DFT results

BeO (space group Pm$\bar{3}$n, no. 223) | r2SCAN+rVV10 | effective mass of electrons: 0.54 mₑ
perovskite ScLaO$_3$ | r2SCAN+rVV10, without spin-orbit coupling, over all directions | effective mass of electrons: 1.45 mₑ